Computed values

* GaSbSSe3 (P1): HSE06 hybrid DFT shear sound speed (polycrystalline) 1.520 km/s, ΘD (elastic) 160.9 K
* MgSbSe2I (C2/m): DFT (PBEsol) shear sound speed (polycrystalline) 1.984 km/s, ΘD (elastic) 218.8 K
* HfZrGe2O8 (Cmmm): DFT (PBEsol) shear sound speed (polycrystalline) 4.038 km/s, ΘD (elastic) 601.7 K
* intermetallic Mn2VAl3 (P4/mmm): r2SCAN meta-GGA shear sound speed (polycrystalline) 4.331 km/s, ΘD (elastic) 596.7 K
* NaAg2BiBr3Cl3 (P1): DFT (PBEsol) shear sound speed (polycrystalline) 1.058 km/s, ΘD (elastic) 117.8 K
* Hg4MgZnSe4Te2 (C222): DFT (PBEsol) shear sound speed (polycrystalline) 1.472 km/s, ΘD (elastic) 160.7 K
* Y2Mn4Sn3Si (yttrium manganese tin silicide) (Amm2): SevenNet-l3i5 (machine-learned potential) (remark: not the ground state) shear sound speed (polycrystalline) 2.091 km/s, ΘD (elastic) 261.5 K
* BaSrLa2Zn4Si4 (C2/m): PET-OMat-S (machine-learned potential) shear sound speed (polycrystalline) 2.911 km/s, ΘD (elastic) 331.0 K
* intermetallic Nb2IrPt5 (I4/mmm): MACE-MPA-0 (machine-learned potential) shear sound speed (polycrystalline) 2.406 km/s, ΘD (elastic) 320.2 K
* K2InBiI4Br2 (P1): PET-OMat-S (machine-learned potential) shear sound speed (polycrystalline) 0.989 km/s, ΘD (elastic) 92.17 K
* Sc6CuP2 (scandium copper phosphide) (P-62m): HSE06 hybrid DFT shear sound speed (polycrystalline) 3.781 km/s, ΘD (elastic) 465.7 K
* LaGaSe2 (lanthanum gallium selenide) (P21): HSE06 hybrid DFT shear sound speed (polycrystalline) 2.414 km/s, ΘD (elastic) 272.1 K